PBEsol (partly with r2SCAN force constants) + T-matrix and Boltzmann transport predicts that Li on the Ga site in zinc indium gallium oxide (ZnInGaO$_4$) (space group R3m) (ordered model, q = -2, n$_{def}$ = 1×10²⁰ cm⁻³, without phonon-carrier scattering) (remark: the same calculation in r2SCAN missed its lab check on dopants that give free carriers; the defect's scattering is probably a little low; the real, disordered material conducts heat much less well) has a mean defect scattering rate of 1.5 THz phonons of 4.3 ns⁻¹ and a mean defect scattering rate of 3 THz phonons of 23 ns⁻¹.